Calculations on the reaction [C2H5O]* + HfCp(NMe2)3 → NMe2* + [C2H5O]Hf(C5H5)(NMe2)2 (HfCp(NMe2)3 = (cyclopentadienyl)tris(dimethylamido)hafnium) at a full inhibitor layer of ethanol (bound by EtOH → C2H5O* + ½ H2; 5.7 per nm²), less one molecule per cell, on bare Ru(0001) (1.57 nm² cell) with rev-vdW-DF2//r2SCAN+rVV10 (remark: not checked against measurements; from a constrained structure, not a true saddle; the products lie above the transition state) yield a saddle-point energy relative to the isolated reactants of 0.50 eV. Calculations on the reaction O-H* + Hf(NMe2)4 → O-Hf(NMe2)3* + HNMe2 (Hf(NMe2)4 = tetrakis(dimethylamido)hafnium) at a full inhibitor layer of (dimethylamino)trimethylsilane (bound by SiMe3(NMe2) + H* → SiC3H9* + C2H7N; 3.9 per nm²) on amorphous Ta2O5 film surface with an areal OH density of 4.7/nm² (lateral cell area: 1.27 nm²) with r2SCAN+rVV10 (remark: not checked against measurements; from a constrained structure, not a true saddle; one patch of a glass that a learned potential made; the slab has a lower form) yield a saddle-point energy relative to the isolated reactants of 4.56 eV and an activation barrier from the adsorbed state of 5.25 eV. Calculations on the reaction [C4H9S]* + Ru(tmm)(CO)3 → [C4H9S]Ru(tmm)(CO)2* + CO (Ru(tmm)(CO)3 = tricarbonyl(trimethylenemethane)ruthenium) at a full inhibitor layer of butanethiol (bound by BuSH + OH* → C4H9S* + H2O; 3.0 per nm²), less one molecule per cell, on hydroxylated monoclinic ZrO2(-111), with 4.5 bridging OH per nm² (1.33 nm² cell) with HSE06-D3(BJ)//r2SCAN+rVV10 (remark: not checked against measurements; an unconfirmed saddle) yield a saddle-point energy relative to the isolated reactants of 0.68 eV and an activation barrier from the adsorbed state of 1.72 eV. With HSE06-D3(BJ)//r2SCAN+rVV10, we obtain for the reaction Ru(tmm)(CO)3 → Ru(tmm)(CO)2* + CO (Ru(tmm)(CO)3 = tricarbonyl(trimethylenemethane)ruthenium) at a full inhibitor layer of (dimethylamino)trimethylsilane (bound by SiMe3(NMe2) + H* → SiC3H9* + C2H7N; 2.7 per nm²) on amorphous Al2O3 film surface with an areal OH density of 7.2/nm² (lateral cell area: 1.11 nm²) (remark: not checked against measurements; a higher saddle may lie on the way; from a constrained structure, not a true saddle; one patch of a glass that a learned potential made; the slab has a lower form) a saddle-point energy relative to the isolated reactants of 2.62 eV, an activation barrier from the adsorbed state of 3.32 eV and an increase in TS energy caused by the inhibitor, relative to the uninhibited surface, each at its best site of 1.86 eV. With rev-vdW-DF2 on r2SCAN+rVV10 geometries, we obtain for the reaction Ta-N + H2O → Ta-OH + H-N of one molecule with one Ta-N bond in amorphous Ta3N5 network (one typical site: 2.09 Å bond, attacked Ta with 5 N neighbors, leaving N with 4 Ta neighbors, angles to the bond 97°, 99° and 148°) (remark: barely checked against measurements; a learned potential made the glass; other bonds change too; probably about 0.2 eV too low, to judge by coupled cluster on molecules; the search is unsure in glasses with a metal; the attacked bond doesn't fully break) a ΔE‡ (relative to the separated gas molecule and glass) of 0.35 eV and an ETS − E(lowest state of the molecule beside the bond) of 0.82 eV. With rev-vdW-DF2//r2SCAN+rVV10, we obtain for the reaction HfCl4 → HfCl3* + Cl* at a full inhibitor layer of pyridine (bound by pyridine → C5H4N* + H*; 3.8 per nm²), less one molecule per cell, on bare TiSi2(001) in the C54 phase (lateral cell area: 1.57 nm²) (remark: not checked against measurements; a higher saddle may lie on the way; the slab has a lower form) a saddle-point energy relative to the isolated reactants of -0.33 eV, an activation barrier from the adsorbed state of 0.60 eV and an increase in TS energy caused by the inhibitor, relative to the uninhibited surface, each at its best site of 2.89 eV. Calculations on the reaction Mo(PhEt)2 → Mo(PhEt)* + PhEt* (Mo(PhEt)2 = bis(ethylbenzene)molybdenum) at a full inhibitor layer of aniline (bound by aniline → C6H6N* + ½ H2; 2.6 per nm²) on Mo(110) (clean surface) (lateral cell area: 1.54 nm²) with r2SCAN+rVV10 (remark: not checked against measurements; a structure isn't fully relaxed; from a constrained structure, not a true saddle; its electronic state is in doubt; the inhibitors move aside, over an unknown barrier) yield a saddle-point energy relative to the isolated reactants of 5.63 eV and an increase in TS energy caused by the inhibitor, relative to the uninhibited surface, each at its best site of 8.89 eV. Calculations on the reaction Hf(NMe2)4 → C8H23HfN4* + H* (by C-H scission; Hf(NMe2)4 = tetrakis(dimethylamido)hafnium) at a full inhibitor layer of 3-hexyne (bound by hexyne → C6H9* + ½ H2; 3.0 per nm²), less one molecule per cell, on bare Pt(111) (1.67 nm² cell) with optB88-vdW//r2SCAN+rVV10 (remark: not checked against measurements) yield a saddle-point energy relative to the isolated reactants of -0.64 eV, an activation barrier from the adsorbed state of 0.60 eV, an increase in TS energy caused by the inhibitor, relative to the uninhibited surface, each at its best site of 2.27 eV and a final-state energy with products adsorbed, relative to reactants at infinite separation of -1.06 eV. Calculations on the reaction Mo(CO)6 → Mo(CO)5* + CO* at a full inhibitor layer of 1,3-dimethylimidazol-2-ylidene (bound by IMe → C5H7N2* + ½ H2; 3.4 per nm²) on bare W(110) (1.48 nm² cell) with optB88-vdW//r2SCAN+rVV10 (remark: not checked against measurements; other bonds change too; the top may be a constrained point on the way into the layer) yield a saddle-point energy relative to the isolated reactants of -0.56 eV and an increase in TS energy caused by the inhibitor, relative to the uninhibited surface, each at its best site of 3.94 eV. Calculations on the reaction MoO2Cl2 → MoO2Cl* + Cl* at a full inhibitor layer of butylphosphonic acid (bound by BuPO3H2 → PC4H10O3* + ½ H2; 5.6 per nm²), less one molecule per cell, on bare TiN(100) (1.78 nm² cell) with optB88-vdW//r2SCAN+rVV10 (remark: not checked against measurements) yield a saddle-point energy relative to the isolated reactants of 0.24 eV, an increase in TS energy caused by the inhibitor, relative to the uninhibited surface, each at its best site of 3.72 eV and a final-state energy with products adsorbed, relative to reactants at infinite separation of -0.17 eV. Calculations on the reaction Hf(NMe2)4 → HfC8H24N4(H)* (in which the surface's O-H bond parts, with what it took from the surface in brackets; Hf(NMe2)4 = tetrakis(dimethylamido)hafnium) at a full inhibitor layer of 3-hexyne (bound by hexyne + H* → C6H11*; 2.5 per nm²), less one molecule per cell, on amorphous HfO2 film surface with an areal OH density of 6.7/nm² (lateral cell area: 1.19 nm²) with ωB97M-V//r2SCAN+rVV10 (remark: not checked against measurements; an unconfirmed saddle; one patch of a glass that a learned potential made) yield a saddle-point energy relative to the isolated reactants of -1.01 eV, an activation barrier from the adsorbed state of 0.17 eV and an increase in TS energy caused by the inhibitor, relative to the uninhibited surface, each at its best site of 1.63 eV. With optB88-vdW//r2SCAN+rVV10, we obtain for the reaction O-H* + HfCp2Cl2 → O-Hf(C5H5)2Cl* + HCl (HfCp2Cl2 = dichlorobis(cyclopentadienyl)hafnium) at a full inhibitor layer of acetic acid (bound by AcOH + OH* → C2H3O2* + H2O; 3.4 per nm²), less one molecule per cell, on amorphous SiO2 film surface with an areal OH density of 4.1/nm² (lateral cell area: 1.45 nm²) (remark: not checked against measurements; an unconfirmed saddle; one patch of a glass that a learned potential made; the slab has a lower form) a saddle-point energy relative to the isolated reactants of -0.16 eV, an activation barrier from the adsorbed state of 1.05 eV and an increase in TS energy caused by the inhibitor, relative to the uninhibited surface, each at its best site of 0.38 eV.